Computed values

[PBEsol+U] LiCrAsCl in P3m1: lowest ω_opt(Γ) (< 0 if imaginary) = 99.86 cm⁻¹
[PBE] BaSr2MgGe2O8 in P-3m1, on the lattice of BaSr2MgSi2O8: lowest ω_opt(Γ) (< 0 if imaginary) = -92.23 cm⁻¹
[rigid-ion Morse (force field)] GeSi3O8 in Immm, at 8 GPa: lowest ω_opt(Γ) (< 0 if imaginary) = 241.3 cm⁻¹
[MACE-MPA-0 (machine-learned potential)] SbAlP2 in R3m: lowest ω_opt(Γ) (< 0 if imaginary) = 31.81 cm⁻¹